Calculated properties

| Crystal | System | Functional | Remark | Result |
|---|---|---|---|---|
| bare Ru(0001) | reaction [C4H11O3P]* + Ru(PhEt)(Et-chd) → [C4H11O3P]Ru(PhEt)* + Et-chd (Ru(PhEt)(Et-chd) = (1-ethyl-1,4-cyclohexadiene)(ethylbenzene)ruthenium) at a full inhibitor layer of butylphosphonic acid (bound by BuPO3H2 → PC4H10O3* + ½ H2; 5.7 per nm²), 1.57 nm² cell | rev-vdW-DF2//r²SCAN+rVV10 | not checked against measurements; crowded by its periodic images; from a constrained structure, not a true saddle; its electronic state is in doubt; the reference layer relaxed to a lower form | activation energy E_a referenced to the adsorbed state 7.18 eV |
| amorphous InGaZnO4 | O atom (bonded to 3 In and 1 Zn; 2.53 Å from the defect) at an O vacancy holding one H (charge -1; as H on metal; the missing O was bonded to 3 In and 1 Ga; nearest metals Ga at 1.5 Å, Zn at 1.9 Å, Ga at 2.2 Å, Zn at 3.2 Å and Ga at 3.3 Å) | r2SCAN | such values missed their lab check; a learned potential made the glass; metals trap two of the electrons, and in HSE06 such forms are almost never as stable as charge +1 | ¹⁷O quadrupole coupling C_Q (eQV_zz/h) 3.06 MHz; electric field gradient asymmetry parameter 0.60 |
| the reaction CH3NH2* → CH3NH* + H* on Si-terminated IrSi(011) (axes b < a < c) | - | optB88-vdW//rev-vdW-DF2 | not checked against measurements | reaction energy E_rxn, non-interacting separate adsorbates 0.09 eV |
| monoclinic ZrO₂(1̄11), hydroxylated (4.5 bridging OH per nm²) | reaction O-H* + MoCl5 → O-MoCl4* + HCl at a full inhibitor layer of bis(dimethylamino)dimethylsilane (bound by SiMe2(NMe2)2 + H* → SiC4H12N* + C2H7N; 2.3 per nm²), less one molecule per cell,, 1.33 nm² supercell, gas pressure 10 Pa | transition-state theory on rev-vdW-DF2//r²SCAN+rVV10 | not checked against measurements; with estimated vibrations | Arrhenius activation energy of the surface reaction starting from the adsorbed state at 400 °C 1.58 eV; log10 of the surface reaction rate constant relative to the adsorbed state, k in s⁻¹, T = 400 °C 1.8; base-10 logarithm of the reverse rate coefficient in s⁻¹ at 400 °C 4.1; log10 of the reaction probability at 400 °C 0.0 |